Computed values

formula  space group  case  method  work function [eV]
Rh₂AsBi (100) surface  #14  film thickness 7.6 Å  MVS  4.44